Simulation summary

With DFT (r2SCAN), we obtain for LaCu<sub>2</sub>In<sub>3</sub> in P6/mmm, hexagonal an E<sub>form</sub> of -0.33 eV atom⁻¹. With PET-OMat-S+D3(BJ) (machine-learned potential), we obtain for Sr<sub>2</sub>Ca<sub>2</sub>IBr<sub>7</sub> in Cm, monoclinic (remark: without LO-TO splitting) a highest optical phonon frequency at Γ of 211 cm-1. With DFT (r2SCAN), we obtain for TaNbAu<sub>8</sub> in Cmmm, orthorhombic a volume per atom of 17.5 Å³ per atom. With DFT (r2SCAN), we obtain for BaCuZnAl in R3m, rhombohedral an E<sub>form</sub> of -0.25 eV atom⁻¹. With optB86b-vdW, we obtain for Ni3In2Ge in P6/mmm (-0.8% biaxial strain in the (11-20) plane) a DOS within ~0.2 eV of E<sub>F</sub> of 0.559 states/eV per atom. With DFT (PBEsol), we obtain for IrSnTe in P2<sub>1</sub>/c, monoclinic ((001) in-plane biaxial strain of -4.5%) (remark: doubtful: two programs disagree under PBEsol) a total energy per atom referenced to zero strain of 80.29 meV/atom. With DFT (PBEsol), we obtain for KSbO<sub>2</sub> in C2/c, monoclinic a lowest optical phonon frequency at Γ (imaginary shown as negative) of 62.02 cm-1, an average lattice thermal conductivity at 300 K of 1.665 W/(m·K) and an orientation-averaged phonon thermal conductivity at 300 K for isotopically pure material of 1.668 W/(m·K). With DFT (PBEsol), we obtain for YBiO4 in P2/c an orientationally averaged effective hole mass (harmonic average) of 2.199 m_0, a shear modulus (VRH average) of 45.99 GPa, an E<sub>VRH</sub> of 123.6 GPa, a Hill-averaged Poisson ratio of 0.344, a longitudinal sound velocity v<sub>l</sub> (polycrystalline) of 5.014 km/s and a transverse acoustic velocity v<sub>T</sub> in polycrystalline form of 2.444 km/s. Calculations on Pb<sub>5</sub>S<sub>2</sub>Se<sub>2</sub>Te in R3m, rhombohedral (-2% strain applied along the [0001] axis) with hybrid DFT (HSE06) yield an average lateral strain of 0.676 %. With EAM (force field), we obtain for PtAuAg<sub>2</sub> in R3m, rhombohedral an elastic modulus C<sub>44</sub> of 28.66 GPa, a Hill-averaged Poisson ratio of 0.378, a longitudinal sound velocity v<sub>l</sub> (polycrystalline) of 3.401 km/s, a transverse acoustic velocity v<sub>T</sub> in polycrystalline form of 1.507 km/s and a θ<sub>D</sub> from the mean sound velocity of 199.8 K. With DFT (LDA), we obtain for SnGe5P6 in Cm a calculated E<sub>g</sub> of 0.00 eV. Calculations on CrPt<sub>2</sub>Pd in P4/mmm, tetragonal with DFT (LDA) yield a DOS within ~0.2 eV of E<sub>F</sub> of 1.200 states/eV per atom, a mean magnitude of the group velocity on the Fermi surface of 2.899 10⁵ m/s, a spin polarisation near the Fermi level of 59.47 % and a maximum site-projected spin moment of 2.664 μ_B. With DFT (PBEsol), we obtain for Ni<sub>5</sub>GeSi in P4/mmm, tetragonal an E<sub>form</sub> of -0.40 eV atom⁻¹. With DFT (r2SCAN), we obtain for AuIn in I4<sub>1</sub>/amd, tetragonal a DOS within ~0.2 eV of E<sub>F</sub> of 0.380 states/eV per atom. With SevenNet-l3i5 (machine-learned potential), we obtain for Sc<sub>2</sub>FeCuCo<sub>4</sub>C<sub>2</sub> in I4/mmm, tetragonal (at 8 gigapascals) a lowest optical phonon frequency at Γ (imaginary shown as negative) of -159.1 cm-1. With HSE12, we obtain for Ba<sub>2</sub>SrMn<sub>2</sub>O<sub>8</sub> in R-3m, rhombohedral a maximum site-projected spin moment of 1.664 μ_B.